Computed values

compound & symmetry & method & mean bond length between the Pb site and its 6 nearest neighbours [angstrom] \\
\hline
tin lead sulfide (SnPb$_5$S$_6$) & P2/m, no. 10 & r2SCAN meta-GGA & 2.982 \\